Q: What does HISS give for LiSbS (space group P21/m, No. 11)?
A: The computed HOMO-LUMO gap is 0.000 eV.

Q: What does r2SCAN+SOC give for Sc10Ag8SnSi (space group I4/mmm, No. 139) (remark: doubtful: it includes the strain energy of another functional's geometry)?
A: The formation enthalpy is -0.34 eV/atom.

Task: estimate the r2SCAN+rVV10 result for Zn substituting for Al (10-fold site) in FeAl3Si2 (space group Pbcn) (1 in 12) (remark: doubtful: it includes the strain energy of another functional's geometry).
Answer: energy of substitution 0.37 eV

Task: estimate the PBEsol result for a (111) thin film of AuGa2 (thickness ~10 Å, Sb replacing the outermost Ga atoms).
Answer: average nearest-neighbour interatomic distance 2.643 Å, height difference Δz between the highest and lowest atoms 9.186 Å and nearest-neighbour distance from a substitution site to the rest of the slab 2.752 Å

Q: What does r2SCAN+D3(BJ) give for Mo substituting for Sr in infinite-layer SrCuO2 (space group P4/mmm) (1 in 8)?
A: The density of states N(E) averaged over approximately E_F ± 0.4 eV is 0.155 states/eV per atom and the near-E_F spin polarization is 3.50 %.

Task: estimate the r2SCAN result for the Hf4ZrCo5(110) surface (space group P4/mmm, No. 123) (4.4 Å thick film) (remark: doubtful).
Answer: work function 3.90 eV

Task: estimate the r2SCAN+rVV10 result for a sheet of KPb2C2O6F (space group P63/mmc) (2 layers).
Answer: electron band mass 0.93 m_e

Q: What does HSE06 give for the As_{Se} defect in Cs2CaSe2 (space group C2/c, No. 15) (1/12 substitution) (remark: doubtful: two programs disagree under PBEsol)?
A: The maximum spin magnetic moment on a single atom is 0.564 μB.

Task: estimate the r2SCAN result for the Ge_{Cu} defect in Pt2CuAl (space group P4/mmm, No. 123) (1/8 substitution).
Answer: cell length a 3.963 Å, cell parameter along the c axis 3.533 Å, average of the 12 shortest interatomic distances from the doping site 2.725 Å and change in average atomic volume 0.893 %

Q: What does PBEsol give for CsRbZn2P2 (space group P-3m1, No. 164)?
A: The electron band mass is 0.36 m_e.

Q: What does HSE06 give for TaNb (space group R-3m)?
A: The formation enthalpy is 0.06 eV/atom.

Task: estimate the r2SCAN result for the (100) surface of FrCuO2 (space group Cmcm) (13.7 Å film).
Answer: EA 2.70 eV

Task: estimate the MACE-MPA-0+D3(BJ) (machine-learned potential) result for a two-dimensional structure of HfSn2S6 (space group C2/m, No. 12) (2L).
Answer: cleavage energy E_cl 0.39 J m⁻²

Task: estimate the EAM (force field) result for Ni12AlAgCu2 (space group P-1, No. 2).
Answer: B_0 133 GPa

Q: What does rVV10 give for the ZrPtGe(010) surface (space group Pnma, No. 62) (7.9 Å thick film)?
A: The density of states N(E) averaged over approximately E_F ± 0.2 eV is 0.703 states/eV per atom.

Task: estimate the PBEsol result for MnFeS3 (space group P21/m, No. 11).
Answer: minimum atomic pair distance r_min 2.164 Å